Calculated properties

a-In–Ga–Zn–O with cation ratio In:Ga:Zn = 1:3:2, O atom (bonded to 2 Ga and 1 Zn; 4.00 Å from the defect) at interstitial H (charge -1; as H on metal; nearest metals Zn at 1.6 Å, Ga at 1.9 Å, Ga at 2.7 Å, Zn at 2.7 Å and Zn at 3.6 Å)
functional: r²SCAN
remark: not checked against measurements; a learned potential made the glass; usually not the lowest form at this charge; without the cell's charged background, about 0.2 eV higher per unit of positive charge; with the core hole its sign may differ
ΔEB(O 1s, initial state) with respect to the pristine-film O average: -0.01 eV
O 1s binding energy shift in the initial-state approximation, relative to the same atom without the defect: -0.04 eV

HCl(ads) → Cl(ads) + H(ads) on Ir(111) with 7.8 Cl atoms per nm² preadsorbed, A = 1.03 nm²
functional: rev-vdW-DF2
remark: the search may have missed a lower arrangement of the layer
d(Cl–H) at the transition state for the bond being cleaved: 1.47 Å
imaginary frequency of the transition state (magnitude, rigid slab): 490 cm⁻¹
net Bader charge on the adsorbate in the activated complex: -0.02 e
ZPE difference between transition state and initial state: -0.09 eV